Computed values

Compound; Space group; System; Theory; Energy relative to the unstrained cell [meV/atom]; Mean in-plane stress, positive in tension [GPa]
ZrBr3; P63/mcm; +1.6% biaxial strain in the (11-20) plane; PBE+D3(BJ); 2.495; 0.781